First-principles data

compound  system  theory  remark  result
cleavage of HN(CH₃)₂* into N(CH₃)₂* and H* on the Al/Cu-terminated (101) surface of θ-phase CuAl₂  -  harmonic transition-state theory on r2SCAN+rVV10//rev-vdW-DF2  the same calculation in rev-vdW-DF2 missed its lab check on barriers  lg(k_fwd/s⁻¹) at 200 °C 3.4; lg(k_fwd/s⁻¹) at 300 °C 5.1; lg(k_fwd/s⁻¹) at 400 °C 6.3; log10(k_rev/s⁻¹) at 300 °C, per site at unit coverages 1.7; base-10 logarithm of the reactive sticking coefficient at 300 °C -0.5
the reaction Ru(Me-amd)2(CO)2* → Ru(Me-amd)2(CO)* + CO* on Ru(0001) precovered with 5.0 CH3 per nm²  1.59 nm² cell, Me-amd: N,N'-dimethylacetamidinate  harmonic transition-state theory on optB88-vdW//rev-vdW-DF2  the same calculation in rev-vdW-DF2 missed its lab check on clean surfaces' barriers; may be too fast, as any rise to the separated fragments isn't counted  lg(k_fwd/s⁻¹) at 200 °C 7.9; lg(k_fwd/s⁻¹) at 300 °C 8.9; lg(k_fwd/s⁻¹) at 400 °C 9.7
HfI₄* dissociation to HfI₃* + I* on the HfN(100) surface exposing both Hf and N  -  harmonic transition-state theory on r2SCAN+rVV10//rev-vdW-DF2  the same calculation in rev-vdW-DF2 missed its lab check on barriers  lg(k_fwd/s⁻¹) at 200 °C 6.5; lg(k_fwd/s⁻¹) at 300 °C 7.6; lg(k_fwd/s⁻¹) at 400 °C 8.4; log10(k_rev/s⁻¹) at 300 °C, per site at unit coverages 9.6; base-10 logarithm of the reactive sticking coefficient at 300 °C 0.0
reaction MoI₄* + Si* → MoI₃* + SiI* on Mo(110) precovered with 10.7 Si per nm²  1.12 nm² surface supercell  harmonic transition-state theory on RPBE//rev-vdW-DF2  an adsorbed state may be short-lived; a lower path, on which other bonds change too, may exist; may be too fast, as any rise to the separated fragments isn't counted  common logarithm of the rate constant of the forward reaction in s⁻¹ per site, at 200 °C and unit coverages 5.4; common logarithm of the rate constant of the forward reaction in s⁻¹ per site, at 300 °C and unit coverages 6.6; common logarithm of the rate constant of the forward reaction in s⁻¹ per site, at 400 °C and unit coverages 7.4
the reaction Al(N(CH3)2)(dmap)* → Al(N(CH3)2)* + dmap* on Al/Cu-terminated η2-CuAl(001) (axes b < c < a)  dmap: 1-dimethylamino-2-propoxide  harmonic transition-state theory on optB88-vdW//rev-vdW-DF2  the same calculation in rev-vdW-DF2 missed its lab check on barriers  lg(k_fwd/s⁻¹) at 200 °C -4.7; lg(k_fwd/s⁻¹) at 300 °C -1.3; lg(k_fwd/s⁻¹) at 400 °C 1.0; log10(k_rev/s⁻¹) at 300 °C, per site at unit coverages 1.5
IrH(PF₃)₄* dissociation to Ir(PF₃)₄* + H* on P/Ir(111) with 5.0 P atoms/nm²  1.61 nm² surface supercell  harmonic transition-state theory on RPBE//rev-vdW-DF2  the reactant is unbound in this method, so this means little  lg(k_fwd/s⁻¹) at 200 °C -3.0; lg(k_fwd/s⁻¹) at 300 °C 0.0; lg(k_fwd/s⁻¹) at 400 °C 2.1
H₂* → 2 H* on Al/Ir-terminated IrAl(110) with 8.8 CH₃ per nm² preadsorbed  1.02 nm² surface supercell  harmonic transition-state theory on r2SCAN+rVV10//rev-vdW-DF2  the same calculation in rev-vdW-DF2 missed its lab check on clean surfaces' barriers; the barrier may be too low, as DFT didn't follow the whole path  lg(k_fwd/s⁻¹) at 200 °C -3.5; lg(k_fwd/s⁻¹) at 300 °C -1.3; lg(k_fwd/s⁻¹) at 400 °C 0.3; log10(k_rev/s⁻¹) at 300 °C, per site at unit coverages -6.7; log10(reaction probability per collision from the gas) at 300 °C, site blocking by the layer ignored -13.0
the reaction Rh(EtCp)(cod)* → Rh(EtCp)* + cod* on Rh(211) precovered with 7.9 NH per nm²  1.78 nm² cell, cod: 1,5-cyclooctadiene  harmonic transition-state theory on rev-vdW-DF2  this method missed its lab check on clean surfaces' barriers; DFT didn't follow the whole path; may be too fast, as any rise to the separated fragments isn't counted  lg(k_fwd/s⁻¹) at 200 °C -5.9; lg(k_fwd/s⁻¹) at 300 °C -2.5; lg(k_fwd/s⁻¹) at 400 °C -0.1; log10(reaction probability per collision from the gas) at 300 °C, site blocking by the layer ignored -12.7
the reaction SiH4* + Br* → SiH3* + HBr* on Sc/Si-terminated ScSi(010) (axes c < a < b)  -  harmonic transition-state theory on optB88-vdW//rev-vdW-DF2  the same calculation in rev-vdW-DF2 missed its lab check on barriers  common logarithm of the rate constant of the forward reaction in s⁻¹ per site, at 200 °C and unit coverages -13.3; common logarithm of the rate constant of the forward reaction in s⁻¹ per site, at 300 °C and unit coverages -8.7; common logarithm of the rate constant of the forward reaction in s⁻¹ per site, at 400 °C and unit coverages -5.5; log10(k_rev/s⁻¹) at 300 °C, per site at unit coverages 11.2
decomposition of Al(C₂H₅)₃* to Al(C₂H₅)₂* + C₂H₅* on amidinate-covered Al/Ni-terminated NiAl(110) at 0.6 iPr-amd/nm²  1.64 nm² cell, iPr-amd: N,N'-diisopropylacetamidinate  harmonic transition-state theory on optB88-vdW//rev-vdW-DF2  the same calculation in rev-vdW-DF2 missed its lab check on clean surfaces' barriers; may be too fast, as any rise to the separated fragments isn't counted  lg(k_fwd/s⁻¹) at 200 °C 8.9; lg(k_fwd/s⁻¹) at 300 °C 9.6; lg(k_fwd/s⁻¹) at 400 °C 10.1; log10(reaction probability per collision from the gas) at 300 °C, site blocking by the layer ignored 0.0
reaction CoCp2* → Co(Cp)* + (Cp)* on Co/Si-terminated CoSi(100) precovered with 10.2 H per nm²  1.56 nm² surface supercell  harmonic transition-state theory on rev-vdW-DF2  this method missed its lab check on clean surfaces' barriers; includes a transfer of charge that depends on the cell, and is probably overstated; a lower path may have been missed; DFT didn't follow the whole path; may be too fast, as any rise to the separated fragments isn't counted  lg(k_fwd/s⁻¹) at 200 °C -2.8; lg(k_fwd/s⁻¹) at 300 °C -0.1; lg(k_fwd/s⁻¹) at 400 °C 1.8
the reaction ZrCpCl* → Zr(Cp)* + Cl* on Al-terminated D023-ZrAl3(110)  -  harmonic transition-state theory on optB88-vdW//rev-vdW-DF2  the same calculation in rev-vdW-DF2 missed its lab check on barriers  lg(k_fwd/s⁻¹) at 200 °C 7.5; lg(k_fwd/s⁻¹) at 300 °C 8.5; lg(k_fwd/s⁻¹) at 400 °C 9.2; log10(k_rev/s⁻¹) at 300 °C, per site at unit coverages 7.4
surface dissociation step N₂(ad) → 2 N(ad) on platinum(111)  -  harmonic transition-state theory on optB88-vdW//rev-vdW-DF2  the same calculation in rev-vdW-DF2 missed its lab check on barriers  lg(k_fwd/s⁻¹) at 200 °C -21.9; lg(k_fwd/s⁻¹) at 300 °C -16.0; lg(k_fwd/s⁻¹) at 400 °C -11.9; log10(k_rev/s⁻¹) at 300 °C, per site at unit coverages -7.7; base-10 logarithm of the reactive sticking coefficient at 300 °C -29.2
H transfer to the surface (SiH₂I₂* → SiHI₂* + H*) on the Si-terminated TaSi₂(101̄2) slab with a preadsorbed I layer of 6.5 atoms nm⁻²  1.53 nm² surface supercell  harmonic transition-state theory on optB88-vdW//rev-vdW-DF2  the same calculation in rev-vdW-DF2 missed its lab check on clean surfaces' barriers; the surface itself rearranges; an adsorbed state may be short-lived; it may split as it lands; the barrier may be far too high, as the path may not begin at the reactant's lowest pose; the search may have missed a lower arrangement of the layer; a lower path, on which other bonds change too, may exist  lg(k_fwd/s⁻¹) at 200 °C -11.5; lg(k_fwd/s⁻¹) at 300 °C -7.3; lg(k_fwd/s⁻¹) at 400 °C -4.4
the reaction Si2H6* → 2 SiH3* on Ni-terminated δ-Ni2Si(100) (axes b < a < c) precovered with 5.7 Cl per nm²  1.05 nm² cell  harmonic transition-state theory on rev-vdW-DF2  this method missed its lab check on clean surfaces' barriers; the layer rearranges into a higher form than its reference, and a lower one may exist; it may split as it lands; a lower path, on which other bonds change too, may exist  lg(k_fwd/s⁻¹) at 200 °C 1.7; lg(k_fwd/s⁻¹) at 300 °C 3.5; lg(k_fwd/s⁻¹) at 400 °C 4.8
AlH(CH₃)₂F* dissociation to Al(CH₃)₂F* + H* on the RuAl(110) surface exposing both Al and Ru  -  harmonic transition-state theory on r2SCAN+rVV10//rev-vdW-DF2  the same calculation in rev-vdW-DF2 missed its lab check on barriers; the saddle has no imaginary mode on a rigid slab; the saddle is mainly another motion than the bond's breaking; the slab's lower magnetic state isn't used  lg(k_fwd/s⁻¹) at 200 °C 12.3; lg(k_fwd/s⁻¹) at 300 °C 12.3; lg(k_fwd/s⁻¹) at 400 °C 12.3; log10(k_rev/s⁻¹) at 300 °C, per site at unit coverages 6.3